First-principles data

| Compound | Space group | Case | Theory | Average volume per atom [Å³/atom] |
|---|---|---|---|---|
| GaAlNP | P-6m2 | - | SevenNet-0 (machine-learned potential) | 14.8 |
| O8 Sn1 Ti3 | C2/m | +2.4% (001) biaxial strain | rigid-ion Morse (force field) | 11.1 |
| In2 Li1 Rh1 | Fm-3m | - | PET-MAD-S 1.6 (machine-learned potential) | 16.8 |
| Mo2 N3 W1 | P63/mmc | P = 2.5 GPa | r2SCAN meta-GGA | 10.0 |